DFT results

ordered InGa0.5Al0.5O3 (space group #8), (001) biaxial strain, ε∥ = +4.5%, ε⊥ = 0; MACE-MPA-0 (machine-learned potential); ΔE vs. the undeformed cell 35.61 meV atom⁻¹; mean biaxial stress (tension positive) 8.997 GPa
Ta6O13 (space group #12), biaxial ε∥ = +0.8%, (001) plane; SevenNet-0 (machine-learned potential); ΔE vs. the undeformed cell 1.482 meV atom⁻¹; mean biaxial stress (tension positive) 2.110 GPa
TaWC (space group #12), (001) biaxial strain, ε∥ = -3.6%, ε⊥ = 0; MACE-MPA-0 (machine-learned potential); ΔE vs. the undeformed cell 96.69 meV atom⁻¹; mean biaxial stress (tension positive) -36.92 GPa
CdSn5O6 (space group Cm), +1.5% uniaxial strain along [100]; DFT (LDA); ΔE vs. the undeformed cell 1.026 meV atom⁻¹; uniaxial stress (tension positive) 1.257 GPa
SrHfNi4Si4 (space group #12), biaxial ε∥ = -1.5%, (010) plane; MACE-MPA-0 (machine-learned potential); ΔE vs. the undeformed cell 4.847 meV atom⁻¹; mean biaxial stress (tension positive) -3.556 GPa
GaAlO3 (space group #161), under uniaxial strain of -3% in the [0001] direction, other dimensions fixed; DFT-PBEsol; ΔE vs. the undeformed cell 10.79 meV atom⁻¹; uniaxial stress (tension positive) -12.20 GPa
MgZn2O3 (space group Cmc21), -0.8% uniaxial strain along [010]; rigid-ion Morse (force field); ΔE vs. the undeformed cell 0.221 meV atom⁻¹; uniaxial stress (tension positive) -0.752 GPa
LaBiAl2O6 (space group I-42m), -1% uniaxial strain along [001]; SevenNet-0 (machine-learned potential); ΔE vs. the undeformed cell 0.706 meV atom⁻¹; uniaxial stress (tension positive) -2.081 GPa
PtTe2 (platinum ditelluride), freestanding sheet, +2% in-plane biaxial strain; PET-OMAD-S (machine-learned potential); ΔE vs. the undeformed cell 6.910 meV atom⁻¹; mean in-plane stress (σxx + σyy)/2 (negative in compression) 1.214 N/m
PdPtCo2O4 (space group #12), uniaxial [001] strain of +3%; PET-OMat-S (machine-learned potential); ΔE vs. the undeformed cell 6.687 meV atom⁻¹; uniaxial stress (tension positive) 6.686 GPa
ordered Ge0.2Si0.8C (space group #8), uniaxial [010] strain of -1.5%; GFN1-xTB (tight binding); ΔE vs. the undeformed cell 2.783 meV atom⁻¹; uniaxial stress (tension positive) -5.202 GPa
SnBi4Te7 (space group #164), (0001) biaxial strain, ε∥ = +3.6%, ε⊥ = 0; rev-vdW-DF2; ΔE vs. the undeformed cell 22.39 meV atom⁻¹; mean biaxial stress (tension positive) 2.683 GPa
orthorhombic sodium tantalate (space group #62), uniaxial [001] strain of -2%; DFT-PBE; ΔE vs. the undeformed cell 3.331 meV atom⁻¹; uniaxial stress (tension positive) -4.156 GPa
alpha-quartz silica (space group #154), biaxial ε∥ = +1%, (0001) plane; non-SCC DFTB (tight binding); ΔE vs. the undeformed cell 0.572 meV atom⁻¹; mean biaxial stress (tension positive) 0.731 GPa
SnGeSi4N8 (space group Pm), -0.5% biaxial strain in the (001) plane; GFN1-xTB (tight binding); ΔE vs. the undeformed cell 0.546 meV atom⁻¹; mean biaxial stress (tension positive) -1.492 GPa
YIn2Al2N5 (space group #8), uniaxial [010] strain of -2%; CHGNet 0.3.0+D3(BJ) (machine-learned potential); ΔE vs. the undeformed cell 1.713 meV atom⁻¹; uniaxial stress (tension positive) -2.149 GPa
ordered Ga0.75Al0.25P0.25Sb0.75 (space group #8), +3.6% shear deformation between [100] and [010]; PET-OMat-S (machine-learned potential); ΔE vs. the undeformed cell 2.681 meV atom⁻¹; shear stress component 0.874 GPa
Co3Ni2Si10 (space group #71), +2.4% shear deformation between [001] and [100]; PET-OMat-S (machine-learned potential); ΔE vs. the undeformed cell 0.881 meV atom⁻¹; shear stress component 0.920 GPa
Sr4PtO6 (space group R-3c), -2% uniaxial strain along [1-100]; DFT-PBEsol; ΔE vs. the undeformed cell 2.403 meV atom⁻¹; uniaxial stress (tension positive) -2.507 GPa
Cd5Se2Te3 (space group I-4m2), +1.2% shear strain between [110] and [001]; DFT-PBEsol; ΔE vs. the undeformed cell 0.284 meV atom⁻¹; shear stress component 0.241 GPa
rhombohedral barium titanate, biaxial ε∥ = +2%, (0001) plane; rigid-ion Morse (force field) (remark: doubtful); ΔE vs. the undeformed cell 11.47 meV atom⁻¹; mean biaxial stress (tension positive) 6.915 GPa
ordered Mg0.2Zn0.8O (space group #119), (100) biaxial strain, ε∥ = -4.5%, ε⊥ = 0; SevenNet-0 (machine-learned potential); ΔE vs. the undeformed cell 48.30 meV atom⁻¹; mean biaxial stress (tension positive) -15.02 GPa
WMo2S6 (space group #8), uniaxial [010] strain of +1.5%; PBE+D3(BJ); ΔE vs. the undeformed cell 2.482 meV atom⁻¹; uniaxial stress (tension positive) 3.149 GPa
boehmite (HAlO2) (space group #36), biaxial ε∥ = +1.6%, (010) plane; SevenNet-0+D3(BJ) (machine-learned potential); ΔE vs. the undeformed cell 4.263 meV atom⁻¹; mean biaxial stress (tension positive) 5.317 GPa
ordered Ta0.5Nb0.5P2 (space group #8), uniaxial [100] strain of +1.2%; DFT-PBEsol; ΔE vs. the undeformed cell 2.332 meV atom⁻¹; uniaxial stress (tension positive) 4.137 GPa
NiAu (space group #12), biaxial ε∥ = -1%, (100) plane; SevenNet-l3i5 (machine-learned potential); ΔE vs. the undeformed cell 2.401 meV atom⁻¹; mean biaxial stress (tension positive) -2.677 GPa
ordered In0.75Ga0.25N (space group #156), biaxial ε∥ = +2.4%, (10-10) plane; DFT-PBEsol; ΔE vs. the undeformed cell 12.45 meV atom⁻¹; mean biaxial stress (tension positive) 5.788 GPa
LiInHf2O6 (space group R3), -2% uniaxial strain along [0001]; WC; ΔE vs. the undeformed cell 2.517 meV atom⁻¹; uniaxial stress (tension positive) -3.029 GPa
SnPbSeTe (space group #11), biaxial ε∥ = -1.2%, (100) plane; PET-OMAD-S (machine-learned potential); ΔE vs. the undeformed cell 2.277 meV atom⁻¹; mean biaxial stress (tension positive) -1.050 GPa
InAlO3 (space group R3c), +2% biaxial strain in the (0001) plane; MACE-MPA-0 (machine-learned potential); ΔE vs. the undeformed cell 10.80 meV atom⁻¹; mean biaxial stress (tension positive) 8.047 GPa
ordered Si0.5Ge1.5N2O (space group #1), uniaxial [010] strain of +1.6%; DFT-PBE; ΔE vs. the undeformed cell 1.521 meV atom⁻¹; uniaxial stress (tension positive) 2.453 GPa
D022 VPd3 (space group #139), (001) biaxial strain, ε∥ = +2.4%, ε⊥ = 0; PET-OMat-S (machine-learned potential); ΔE vs. the undeformed cell 17.35 meV atom⁻¹; mean biaxial stress (tension positive) 7.128 GPa